Calculated properties

Formula, Symmetry, System, Functional, Result
(110)-oriented Ag4TeSe5 surface, I4/m, 6.2 Å film, HSE06, "near-Fermi-level density of states (DOS, window half-width ≈ 0.2 eV) 0.485 states/eV per atom"
ZrNb2Te6, C2/m, -, optB86b-vdW, "near-Fermi-level density of states (DOS, window half-width ≈ 0.2 eV) 0.547 states/eV per atom"
AlB2, P6/mmm, -, SCAN+rVV10, "near-Fermi-level density of states (DOS, window half-width ≈ 0.2 eV) 0.119 states/eV per atom"
(100)-oriented Ni5Sn surface, Cmmm, 3.7 Å film, PBEsol, "near-Fermi-level density of states (DOS, window half-width ≈ 0.2 eV) 1.531 states/eV per atom; degree of spin polarisation around E_F -56.22 %; max. atomic spin moment m_s 0.533 Bohr magnetons"
(100)-oriented marcasite-type RuN2 surface, -, 4.1 Å film, TM, "near-Fermi-level density of states (DOS, window half-width ≈ 0.2 eV) 0.643 states/eV per atom"
(101)-oriented Y3Pd2Al surface, P4/mmm, 9.9 Å film, PBEsol, "near-Fermi-level density of states (DOS, window half-width ≈ 0.2 eV) 0.581 states/eV per atom"
Nb2WMo, Fm-3m, "(110) surface, 9.0 Å film", LDA, "near-Fermi-level density of states (DOS, window half-width ≈ 0.2 eV) 0.909 states/eV per atom"
RuIr2Co2, -, "(0001) film, about 10 Å thick (on the ordered crystal's own axes), with Cu for the outermost Ir", r2SCAN, "near-Fermi-level density of states (DOS, window half-width ≈ 0.2 eV) 0.939 states/eV per atom; degree of spin polarisation around E_F -16.96 %; max. atomic spin moment m_s 1.984 Bohr magnetons"
ZrTiAg, -, "(100) film, about 9 Å thick", HSE06, "near-Fermi-level density of states (DOS, window half-width ≈ 0.2 eV) 0.585 states/eV per atom"
ScPd6Ga2, C2/m, "(110) surface, 7.7 Å film", vdW-DF-cx, "near-Fermi-level density of states (DOS, window half-width ≈ 0.2 eV) 0.509 states/eV per atom"
(11-20)-oriented Hf2ZrVN4 surface, R3m, 6.3 Å film, PBEsol, "near-Fermi-level density of states (DOS, window half-width ≈ 0.2 eV) 0.511 states/eV per atom"
(100)-oriented Ba6Au2Al surface, Fmmm, 11.4 Å film, LDA, "near-Fermi-level density of states (DOS, window half-width ≈ 0.2 eV) 0.877 states/eV per atom"